[HSE12s] zinc-blende cadmium selenide (space group F-43m), +2.4% biaxial strain in the (110) plane: calculated band gap = 1.40 eV; vs experimental value: unstrained CdSe (zincblende, F-43m): band gap = 1.7 eV (300 K)
[r2SCAN+rVV10] ordered SnS0.75Se0.25 (space group Amm2), at 1.5 GPa: longest distance from Se to its first shell of neighbours = 2.943 Å, change in volume = -3.595 %
[PET-OMAD-S+D3(BJ) (machine-learned potential)] ordered InSe0.5S0.5 (space group P-3m1): shear modulus (Hill average) = 18.51 GPa, Young's modulus (Hill average) = 47.72 GPa, elastic constant C11 = 72.42 GPa, elastic constant C12 = 31.02 GPa, elastic constant C13 = 19.40 GPa, elastic constant C33 = 59.40 GPa
[EAM (force field)] Fe5 Mo1 (space group P-62m): volume = 12.3 Å³/atom
[DFT-LDA] Bi1 S4 Ta1 (space group P2/m): shear modulus (Hill average) = 31.78 GPa, Young's modulus (Hill average) = 77.23 GPa, Poisson's ratio (Hill average) = 0.215
[revTPSS] Y2CoMnCSi2 (space group Cm) (remark: doubtful: it includes the strain energy of another functional's geometry): formation energy = -0.77 eV/atom
[SevenNet-0 (machine-learned potential)] KGdTe2 (space group R-3m), +1.5% uniaxial strain along [1-100], other dimensions held: energy relative to the unstrained cell = 1.086 meV/atom, uniaxial stress, positive in tension = 0.632 GPa
[revTPSS] Ag1 Ni5 P1 (space group P4/mmm) (remark: doubtful: it includes the strain energy of another functional's geometry): formation energy = -0.09 eV/atom
[HSE06 hybrid DFT] TiV5W2 (space group I4/mmm) (remark: doubtful: it includes the strain energy of another functional's geometry): formation energy = 0.01 eV/atom
[HSE06 hybrid DFT] Ba1 Co1 O2 (space group P4/nmm) (remark: not the ground state): largest spin moment on one atom = 2.590 μB
[rMS-RPBEl] HfVPt2S8 (space group P2/m): calculated band gap = 0.00 eV
[DFT (PBEsol)] Al4 Ga2 N5 P1 (space group P3m1): formation energy = -0.93 eV/atom
[HSE06+D3] C4H12Br4FeP (space group F-43m), at 1.5 GPa: calculated band gap = 3.01 eV
[DFT (PBEsol)] O8 Sr1 V3 (space group P2_1/m): volume = 12.7 Å³/atom
[DFT (PBEsol)] Pb2ZrSnO6 (space group Pmm2), +2% biaxial strain in the (001) plane: mean electron effective mass = 0.36 m_e
[DFT (PBEsol)] ruthenium (Ru), +2.25% shear strain between [1-100] and [0001]: density of states within about 0.2 eV of the Fermi level = 0.794 states/eV per atom, mean Fermi velocity = 6.573 10⁵ m/s, energy relative to the unstrained cell = 4.410 meV/atom, shear stress = 4.691 GPa